According to r²SCAN, Li2InAlSe2S2 (C2) (remark: without LO-TO splitting) has a top zone-centre optical mode of 443 1/cm. According to r²SCAN, Mg2BN2Br (C2/c) (remark: without LO-TO splitting) has a top zone-centre optical mode of 1759 1/cm.